DFT results

Q: What does r²SCAN on HSE06 geometries give for the W$_\text{Hf}$–V$_\text{O}$ pair in monoclinic HfO$_2$ (No. 14) (charge 0, spin 1, on the O site with 4 Hf at a mean 2.20 Å, about C1 symmetry, nucleus: Hf with 7 O at 2.04 to 2.25 Å, 3.4 Å from the atom with the most spin) (remark: hardly checked against measurements for such a metal; the isotropic part lacks core polarization)?
A: The isotropic ¹⁷⁷Hf hyperfine coupling a is 11.3 MHz and the axial ¹⁷⁷Hf hyperfine coupling b (A∥ = a + 2b) is 0.27 MHz.